crystal & case & theory & remark & quadrupole coupling C_Q of ⁶⁷Zn [MHz] & field-gradient asymmetry η \\
\hline
gallium zinc oxide (amorphous, 1 Ga per 2 Zn) & Zn atom (bonded to 4 O; 3.07 Å from the defect) at an O vacancy holding two H (charge 0; as two H on metals; the missing O was bonded to 1 Ga and 3 Zn; nearest metals Ga at 1.8 Å, Zn at 2.1 Å, Zn at 2.2 Å, Zn at 3.1 Å and Zn at 3.2 Å) & DFT (r2SCAN) & such values missed their lab check; a learned potential made the glass; includes a lasting rearrangement of the glass & 12.6 & 0.66 \\